With r2SCAN with semicore states, we obtain for an In atom (bonded to 6 O at 2.08 to 2.56 Å) in amorphous In-Zn mixed oxide with a molar In-to-Zn ratio of 2:1 (quenched, defect-free, sample ID 1) (remark: such values missed their lab check, which had only other elements; a learned potential made the glass; the sign means little, as η is near 1) a ¹¹⁵In quadrupolar coupling constant C_Q of 232 MHz.
With rev-vdW-DF2 on r2SCAN+rVV10 geometries, we obtain for one Mg atom on defect-free freestanding single-layer 1H-MoSe$_{2}$ (remark: not checked against measurements; the saddle is unconfirmed; assumes that the spin changes freely) a cross-layer diffusion barrier starting at the landing site of 3.63 eV.
Calculations on an N atom (in C6H18HfN3; bonded to 2 C and Hf, and to Hf of the surface; one of 2 alike) of reacted Hf(NMe2)4 (split into C6H18HfN3 (on Hf and O) and C2H7N (with H from the slab, with no bond to the surface)) on HfO$_{2}$($\bar{1}$11) (monoclinic, hydroxylated, 2.3 terminal OH nm⁻² + 2.3 bridging OH nm⁻²) (at a coverage of 0.76/nm²) with r2SCAN+rVV10 (remark: other products may be lower) yield a distance from N to its nearest bonded C neighbour of 1.47 Å, a maximum bond distance r$_{max}$(N–C) of 1.48 Å, a N-Hf bond distance of 2.17 Å, an adsorbate–substrate bond distance d(N–Hf) of 2.35 Å and a z coordinate relative to the highest non-hydrogen atom of the slab without adsorbate of 0.6 Å.
With ωB97M(2)//PBE0-D3(BJ), we obtain for the gas-phase reaction Ir(cod)Cp → Ir(cod) + Cp (cod: 1,5-cyclooctadiene) (remark: not checked against measurements) a reaction enthalpy at 298 K of 515.6 kJ/mol.
With LAK on r2SCAN geometries, we obtain for an O atom (bonded to 1 In, 1 Ga and 2 Zn; 2.60 Å from the defect) at interstitial H (charge -1; as H on metal; nearest metals Zn at 1.8 Å, In at 1.9 Å, Zn at 2.5 Å, Ga at 2.8 Å and In at 3.1 Å) in a-InGaZnO$_{4}$ (low density, 5.53 g/cc) (remark: such values missed their lab check; a learned potential made the glass; usually not the lowest form at this charge) an electric quadrupole coupling constant C_Q of the O-17 nucleus of 3.68 MHz.
Calculations on H_i at a (110) anti-phase boundary (APB) in GaP [F$\bar{4}$3m] (after sliding along the fault plane away from the ideal configuration, defect charge +1, its most favorable bulk site taken as zero) with PBEsol on rescaled r2SCAN geometries (VASP) (remark: not checked against measurements) yield a site energy at 0.0 Å from the fault center with 2 Ga neighbors of -0.587 eV.
With HSE06 + Boltzmann transport with a constant mean free path, we obtain for KRh2As2 [I4/mmm] (r2SCAN structure) (remark: the same calculation in r2SCAN missed its lab check; so anisotropic that a polycrystal's value can lie far from the mean) an ordinary Hall coefficient R$_{0}$ at 295 K in a weak field parallel to a (negative for electron-like carriers) of -7.73 ×10⁻¹⁰ m³/C, an ordinary Hall coefficient R$_{0}$ in the low-field limit (T = 295 K, H ∥ c, negative for electrons) of -8.20 ×10⁻¹⁰ m³/C and a direction-averaged ordinary low-field Hall coefficient R$_{H}$ at 295 K (negative for electrons) of -7.88 ×10⁻¹⁰ m³/C.
Calculations on acetylacetone (enol) adsorbed on Si(111), with one H on each top Si atom (associative (non-dissociative) adsorption at 0.87 nm⁻²) with r2SCAN+rVV10 (remark: not checked against measurements; at best metastable, as a reacted form is lower in r2SCAN+rVV10) yield an adsorption energy E$_{ads}$ (negative = exothermic) of -0.35 eV.
With r²SCAN, we obtain for As substituting for Si at the coincidence interface of tetragonal WSi2(110) with Ta-terminated WC-type TaN(0001) (most stable site, one solute atom per 0.71 nm², matched at 4:9 surface cells, rotated by 0.2°, TaN strained by 3.1% and 2.3%) (remark: an idealized interface, with no sites tried inside the TaN) a shortest As-Ta distance from the solute of 2.52 Å, a shortest As-W distance from the solute of 2.54 Å, a shortest As-Si distance from the solute of 2.59 Å, a Q$_{Bader}$(As solute) of -0.73 e and a Voronoi atomic volume of segregated As of 14.2 Å3.
With optB88-vdW//rev-vdW-DF2, we obtain for the reaction SiHN(CH3)2* → N(CH3)2* + SiH* on Si-terminated PtSi(011) (axes b < a < c) (remark: not checked against measurements) a reaction energy for separately adsorbed reactants and products of 0.05 eV.
Calculations on Hf$_{2}$Cd [I4/mmm] (at the r2SCAN equilibrium geometry) with HSE06 + Boltzmann transport with a constant relaxation time (remark: the same calculation in r2SCAN missed its lab check on Hall coefficients for a constant mean free path; a component's sign depends on the scattering that is assumed) yield an ordinary Hall coefficient R$_{0}$ at 295 K in a weak field parallel to a (negative for electron-like carriers) of 20.9 ×10⁻¹⁰ m³/C, an ordinary Hall coefficient R$_{0}$ in the low-field limit (T = 295 K, H ∥ c, negative for electrons) of 2.96 ×10⁻¹⁰ m³/C and a direction-averaged ordinary low-field Hall coefficient R$_{H}$ at 295 K (negative for electrons) of 14.9 ×10⁻¹⁰ m³/C.
Calculations on Li$_{2}$AgAl [F$\bar{4}$3m] (at the r2SCAN equilibrium geometry) with r2SCAN+SOC yield a resistivity–mean free path product, constant-λ approximation of 8.90 ×10⁻¹⁶ Ω m².
Calculations on AlMe3 adsorbed on hydroxylated α-Al2O3(0001), with 5.1 terminal OH and 5.1 bridging OH per nm² (associative (non-dissociative) adsorption at 0.73 nm⁻²) with ωB97M-V//r2SCAN+rVV10 (remark: not checked against measurements) yield a ΔE$_{ads}$ relative to ½ Al2(CH3)6(g) of -0.93 eV.
Calculations on the aqueous reaction with reactants HF and SiF$_{2}$(OH)$_{2}$ and products H$_{2}$O and SiF$_{3}$(OH) (undissociated solutes at 1 mol L⁻¹ in pure water, no explicit solvent molecules) with PBE0-D3(BJ)/SMD//B3LYP-D4 (remark: checked against only a few measurements; the continuum hydrates HF too weakly) yield a reaction free energy at 25 °C of -18.9 kJ/mol.
Calculations on a Cl atom (in Cl4Mo; bonded to Mo, and to Rh of the surface; one of 2 alike) of the adsorbed product of the step MoCl5 → MoCl4* + Cl* on clean Rh(111) (at a coverage of 1.01/nm²) with RPBE ΔSCF on r2SCAN+rVV10 geometries (remark: its lab check passed, but had no case like this; the product may have lower forms) yield a Cl 2p3/2 core-electron binding energy (CEBE) from E$_{F}$ on a scale anchored to one measured line of 198.45 eV.
With r2SCAN+rVV10, we obtain for a C atom (bonded to O and S, and to Co of the surface) of intact adsorbed COS on clean CoSi$_{2}$(111) with the surface stacking sequence Si/Co/Si (at a coverage of 0.91/nm²) (remark: at best metastable, as a reacted form is lower) a C-O bond distance of 1.31 Å, a C-S bond distance of 1.73 Å, an adsorbate–substrate bond distance d(C–Co) of 1.86 Å and a z coordinate relative to the highest non-hydrogen atom of the slab without adsorbate of 1.2 Å.